1. cobalt aluminide (CoAl) [P213]: PBE density of states within about 0.2 eV of the Fermi level 0.802 states/eV per atom
2. GeBi4Te7 [P-3m1]: rev-vdW-DF2 lattice constant a 4.389 Å, lattice constant c 23.99 Å, density 7.476 g/cm³, mean distance to the nearest neighbour 3.083 Å [observed: a = 4.36 Å (GeSb4Te7 type, trigonal), density 7.638 g/cm³ (trigonal, calculated from X-ray cell)]
3. Al4 Ba1 [I4/mmm], at 8 GPa: r2SCAN volume 21.0 Å³/atom
4. ordered AlP0.8As0.2 [I-4]: HSE06@PBE calculated smallest direct gap 2.667 eV
5. corundum vanadium sesquioxide, -0.75% biaxial strain in the (0001) plane: LDA magnetic moment 0.36 μB/atom
6. Au1 Ga1 O2 [P4mm]: MACE-MPA-0 (machine-learned potential) (remark: doubtful: it includes the strain energy of another functional's geometry) formation energy -0.50 eV/atom
7. CoPtPdAg [Pmmm]: PET-OMat-S (machine-learned potential) formation energy 0.12 eV/atom
8. lithium metatitanate (Li2TiO3) [C2/c], on the lattice of Li2ZrO3: PBE calculated band gap 2.25 eV